Simulation summary

r2SCAN+rVV10 predicts that the etch step HF(g) → F (on 1 Si) + H (on 1 N), with the surface's N-Si parted (HF splitting its H-F bond, starting over Si and N) on pristine β-Si₃N₄(10-10) (periodic slab with a lateral area of 1.32 nm²) (remark: not checked against measurements; other bonds change too) has an energy change for the same dissociation from isolated reactants to the lowest-energy product found, in any bonding arrangement of -4.80 eV.